First-principles data

* RbAg2AuS2 [C2/m], +1.6% biaxial strain in the (010) plane, other dimensions held: r²SCAN+rVV10 energy relative to the unstrained cell 1.626 meV/atom, mean in-plane stress, positive in tension 0.585 GPa
* wurtzite CdSe [P63mc], -1% biaxial strain in the (10-10) plane: r2SCAN energy relative to the unstrained cell 1.223 meV/atom, mean in-plane stress, positive in tension -0.681 GPa
* AgBa₂Cd₂CuS₅ [Cm], +2.25% biaxial strain in the (001) plane: r²SCAN+D3(BJ)-ATM energy relative to the unstrained cell 7.060 meV/atom, mean in-plane stress, positive in tension 2.097 GPa
* germanium monosulfide (GeS) [P3m1], +1% biaxial strain in the (0001) plane: rev-vdW-DF2 energy relative to the unstrained cell 1.088 meV/atom, mean in-plane stress, positive in tension 0.733 GPa
* PbHfO3 [R3m], -1.5% biaxial strain in the (0001) plane: LDA energy relative to the unstrained cell 5.900 meV/atom, mean in-plane stress, positive in tension -4.654 GPa
* InGaN2 [I-42d], +0.5% biaxial strain in the (001) plane: GFN1-xTB (tight binding) energy relative to the unstrained cell 0.278 meV/atom, mean in-plane stress, positive in tension 0.607 GPa
* Al₂Ga₃P₃Sb₂ [Imm2], -2% biaxial strain in the (001) plane: r²SCAN+D3(BJ) energy relative to the unstrained cell 7.340 meV/atom, mean in-plane stress, positive in tension -2.608 GPa
* BaCu₂GeSe₄ [I222], +1.5% biaxial strain in the (001) plane: PBE0 energy relative to the unstrained cell 2.427 meV/atom, mean in-plane stress, positive in tension 0.978 GPa
* BaCa2Br6 [P-31m], +2.4% uniaxial strain along [0001]: r2SCAN energy relative to the unstrained cell 0.847 meV/atom, uniaxial stress, positive in tension 0.308 GPa
* scandium(III) sulfide (Sc₂S₃) [C2/m], -0.75% uniaxial strain along [010]: WC energy relative to the unstrained cell 0.487 meV/atom, uniaxial stress, positive in tension -0.860 GPa
* BrLaO₂Pb [I4mm], +1% biaxial strain in the (001) plane: r2SCAN energy relative to the unstrained cell 1.677 meV/atom, mean in-plane stress, positive in tension 1.194 GPa
* BaCaZnBi2 [Cmc21], +1.5% biaxial strain in the (001) plane: vdW-DF3-opt2 energy relative to the unstrained cell 3.171 meV/atom, mean in-plane stress, positive in tension 1.261 GPa
* As₃In₇P₂Sb₂ [R3m], -1.5% uniaxial strain along [1-100]: PET-OMat-S (machine-learned potential) energy relative to the unstrained cell 1.325 meV/atom, uniaxial stress, positive in tension -0.902 GPa
* Ba₂BeN₂ [I4/mmm], -1.5% uniaxial strain along [100]: mBEEF energy relative to the unstrained cell 1.436 meV/atom, uniaxial stress, positive in tension -1.265 GPa
* RbNaMgO2 [C2/c], -1.5% biaxial strain in the (001) plane: r2SCAN energy relative to the unstrained cell 2.323 meV/atom, mean in-plane stress, positive in tension -1.593 GPa
* fcc calcium, -1.5% uniaxial strain along [111]: MEAM (force field) energy relative to the unstrained cell 0.796 meV/atom, uniaxial stress, positive in tension -0.392 GPa